| formula | symmetry | case | functional | remark | result |
|---|---|---|---|---|---|
| Sr3GeO | Imma | electrons | HSE06 + spin-orbit coupling | - | highest power factor normalised by the relaxation time at room temperature 4.5 ×10¹⁰ W/(m K² s); highest power factor normalised by the relaxation time at 600 K 12 ×10¹⁰ W/(m K² s); highest power factor normalised by the relaxation time at 900 K 20 ×10¹⁰ W/(m K² s) |
| SrGe2O5 | P-1, no. 2 | conduction-band electrons | r²SCAN + spin-orbit coupling | - | highest power factor normalised by the relaxation time at room temperature 2.4 ×10¹⁰ W/(m K² s); highest power factor normalised by the relaxation time at 600 K 6.7 ×10¹⁰ W/(m K² s); highest power factor normalised by the relaxation time at 900 K 12 ×10¹⁰ W/(m K² s) |
| BaCuScSe3 | Cmcm, no. 63 | conduction-band electrons | r²SCAN + spin-orbit coupling | The undoped crystal's own electrons and holes change the coefficient by 10 μV/K or more up to 10¹⁸ per cm³ at 900 K, and the second set's often at heavier doping and lower temperature too. Those values hang on the gap, and on giving electrons and holes the same relaxation time. r2SCAN usually makes a gap too narrow. HSE06 gives these bands a gap of 1.37 eV | highest power factor normalised by the relaxation time at room temperature 4.3 ×10¹⁰ W/(m K² s); highest power factor normalised by the relaxation time at 600 K 12 ×10¹⁰ W/(m K² s); highest power factor normalised by the relaxation time at 900 K 22 ×10¹⁰ W/(m K² s) |
| tetragonal LaNbO4 | - | conduction-band electrons | r²SCAN + spin-orbit coupling | - | highest power factor normalised by the relaxation time at room temperature 20 ×10¹⁰ W/(m K² s); highest power factor normalised by the relaxation time at 600 K 31 ×10¹⁰ W/(m K² s); highest power factor normalised by the relaxation time at 900 K 31 ×10¹⁰ W/(m K² s) |
| ZnGe2F6 | C2/c, no. 15 | holes | r²SCAN + spin-orbit coupling | - | highest power factor normalised by the relaxation time at room temperature 6.6 ×10¹⁰ W/(m K² s); highest power factor normalised by the relaxation time at 600 K 14 ×10¹⁰ W/(m K² s); highest power factor normalised by the relaxation time at 900 K 19 ×10¹⁰ W/(m K² s) |
| CuAlTe2 | Pm, no. 6 | holes | HSE06 + spin-orbit coupling | - | highest power factor normalised by the relaxation time at room temperature 6.8 ×10¹⁰ W/(m K² s); highest power factor normalised by the relaxation time at 600 K 25 ×10¹⁰ W/(m K² s); highest power factor normalised by the relaxation time at 900 K 50 ×10¹⁰ W/(m K² s) |
| Ag2Bi2O2SeS | P4mm, no. 99 | conduction-band electrons | r²SCAN + spin-orbit coupling | The undoped crystal's own electrons and holes change the coefficient by 10 μV/K or more up to 10¹⁸ per cm³ at 600 K and up to 10¹⁹ at 900 K, and the second set's often at heavier doping and lower temperature too. Those values hang on the gap, and on giving electrons and holes the same relaxation time. r2SCAN usually makes a gap too narrow. HSE06 gives these bands a gap of 0.92 eV | maximum S²σ/τ at room temperature for abs(S) ≥ 100 μV/K 2.0 ×10¹⁰ W/(m K² s); maximum S²σ/τ at 600 K for abs(S) ≥ 100 μV/K 7.5 ×10¹⁰ W/(m K² s); maximum S²σ/τ at 900 K for abs(S) ≥ 100 μV/K 14 ×10¹⁰ W/(m K² s) |
| Se2S | C2, no. 5 | conduction-band electrons | r²SCAN + spin-orbit coupling | - | highest power factor normalised by the relaxation time at room temperature 10 ×10¹⁰ W/(m K² s); highest power factor normalised by the relaxation time at 600 K 37 ×10¹⁰ W/(m K² s); highest power factor normalised by the relaxation time at 900 K 65 ×10¹⁰ W/(m K² s) |